Computed values

According to r²SCAN, Hf8CN4 (space group R-3m) has a crystal density of 13.26 g/cm^3, an energy relative to competing phases of 59 meV per atom, a cohesive energy per atom of 7.34 eV per atom and an electronic density of states at the Fermi level N(EF) of 0.45 per eV per atom. At the r²SCAN level, Ti4TcO10 (space group I4_1/a) shows an incompressibility of 192 GPa. According to r²SCAN+U, CrAsO3 (space group Pnma) has a net spin moment of 0.0 μB/atom. According to DD-r²SCANH with spin-orbit coupling, Zn3Se2S (space group Cmc2_1) has an offset of the lowest direct gap above the band gap computed with DD-r²SCANH of 0.00 eV. At the r²SCAN+rVV10 level, In4SeS4 (space group Cm) shows a heat of formation of -0.7 eV per atom. At the r²SCAN level, Sr2YPaO6 (space group P2_1/c) shows a modulus of rigidity (G) of 62 GPa and a Young's modulus of 161 GPa. According to r²SCAN, O_i in Ba4La2Cu5TaO14 (space group P4/mbm) has a binding energy Eb of one inserted O atom of 1.18 eV, a relaxation volume of one O interstitial of -0.3 Å³, a Δμ_tot of the cell upon incorporation of a single O atom of 0.00 μ_B and an unsigned volume change induced by one extra oxygen atom of 0.3 Å³. According to r²SCAN+rVV10, MgBe4Se2S3 (space group C2) has a net spin moment of 0.0 μB/atom. At the r²SCAN level, V2SiO4 (space group Fd-3m) shows a heat of formation of -2.6 eV per atom. According to r²SCAN, MnSn (space group P6_3/mmc) (remark: the magnetic order is undecided) has a net spin moment of 1.6 μB/atom. At the r²SCAN level, the (0 0 1) facet of Mg9W12(OH)2S24Br16 (space group C2) shows a surface energy σ of 0.0 J/m². According to r²SCAN, Sc7VPd40Sn8 (space group I4/mmm) has a calculated band gap of 0.0 eV. According to r²SCAN, BaO (baria) (space group F-43m) has a crystal density of 4.90 g/cm^3, an energy relative to competing phases of 95 meV per atom and a cohesive energy per atom of 5.10 eV per atom. Experiment gives BaO (Fm-3m) a cohesive energy of 984 kJ/mol (heats of formation). Experiment gives BaO (halite, Fm-3m) a density of 6.09 g/cm³ (calculated from molar volume). At the r²SCAN level, the (1 1 0) facet of Na3Ge3TaSi2O14 (space group P1) shows a surface energy σ of 1.1 J/m². According to r²SCAN, Ba7Ir2O13 (space group C2) has a net spin moment of 0.0 μB/atom. At the r²SCAN level, the (02-21) facet of Mg13AlTe7Se7 (space group R3) shows a surface energy σ of 0.4 J/m². According to HSE06, Ho3As5O12 (space group R3) (remark: 4f levels left out) has a calculated direct band gap of 4.94 eV and a calculated energy gap including spin-orbit interaction of 4.88 eV. At the a hydrogen-like model (on r²SCAN+rVV10's band mass) level, interstitial H in OsAs4 (space group P21/c) (remark: a hydrogen-like estimate) shows a donor level below the CBM of 0.01 eV and a depth of the defect's deepest level from the nearer band edge of 0.01 eV. According to r²SCAN, Ti2AgC (space group R-3m) has an incompressibility of 128 GPa. According to r²SCAN, H_i in ordered In0.2Al0.8N (space group Cmc2_1) has a relaxation volume of one H interstitial of 6.1 Å³ and a Δμ_tot of the cell upon incorporation of a single H atom of 0.97 μ_B. At the RPBE level, the (0001) surface of 1T-TiSe2 (space group P-3m1) (slab: large) shows a ΔE_ads(OOH) at the RPBE level of 5.18 eV. At the r²SCAN level, Lu3InN4 (space group P2/c) shows a V/N of 13 Å³/atom. According to r²SCAN+rVV10, NaSiSe2 (space group P2/c) has a V/N of 25 Å³/atom. At the r²SCAN+rVV10 level, RbAlSi (space group Pnma) (without spin polarization) shows a heat of formation of 0.0 eV per atom.